compound  space group  method  remark  ω_max(Γ) [1/cm]
Hf3B4  Immm  r²SCAN  without LO-TO splitting  733